cesium nickel copper phosphide Cs$_2$Ni$_2$Cu$_4$P$_5$ (space group I4/mmm) by DFT (PBEsol) → theoretical band-gap energy 0.0 eV
mercury cadmium selenide HgCd$_2$Se$_3$ (space group Cc) by derived from HSE06, and from the study of doping limits (r²SCAN+rVV10, against HSE06's band edges) → separation of the n-type and p-type Fermi-level pinning energies 1.61 eV
palladium selenide Pd$_{16}$Se$_3$ (space group C222) by DFT (r2SCAN) → cell volume per atom 17 Å³/atom
Bi$_7$As$_9$O$_{24}$(010) surface (space group P1) by DFT (r2SCAN) → E$_{surf}$ 0.1 J/m²
Sc-Ni compound Sc$_5$Ni$_3$ (space group P4/ncc) by DFT (r2SCAN) → bulk modulus B$_0$ 85 GPa
CuGe$_2$N$_3$ (space group Cmc2$_1$) by DFT (r2SCAN) → cell volume per atom 12 Å³/atom
calcium magnesium nitride Ca$_5$Mg$_4$N$_6$ (space group C2/m) by DFT (r2SCAN) → cell volume per atom 14 Å³/atom
Sc-Ru-Ga compound ScRu$_4$Ga$_4$ (space group I4mm) by DFT (r2SCAN) (remark: the magnetic order is undecided) → net magnetization 0.1 μ_B/atom
SrSn2O3 (space group Ibca), (001) surface by DFT (r2SCAN) → E$_{surf}$ 0.1 J/m²
silver zinc oxide Ag$_2$ZnO$_4$ (space group Fddd) by hybrid DFT (HSE06) → theoretical minimum vertical gap between the valence and conduction bands 1.83 eV, theoretical electronic band gap E$_g$ with SOC included 1.69 eV
niobium tungsten boride NbWB (space group Cmcm), (101) face by DFT (r2SCAN) → vacuum work function 4.7 eV
NiP2 (space group Pbca) by DFT (r2SCAN) → bulk modulus B$_0$ 155 GPa
actinium titanium oxide Ac$_4$Ti$_3$O$_{12}$ (space group I4/mmm) by DFT (r2SCAN) → mass density 7.91 g cm⁻³, ΔE vs. competing phases 24 meV per atom, E$_{coh}$ 6.90 eV/atom
Rb7Al6Si6 (space group I4mm) by r²SCAN+rVV10 → net magnetization 0.0 μ_B/atom
lithium nickel antimonide LiNi$_4$Sb$_2$ (space group I4/mcm) by a learned potential, on a structure that the potential relaxed and DFT didn't → volume of the MLFF-optimized structure without DFT optimization 15.39 Å³/atom, MLFF formation energy E$_{form}$ of the MLFF-optimised structure without DFT re-optimisation -0.278 eV/atom, MLIP energy above competing phases (MLIP-relaxed structure, no DFT relaxation) 69 meV per atom
GeSb (germanium antimonide) (space group R3m) by DFT (r2SCAN) → ΔE$_f$ 0.1 eV/atom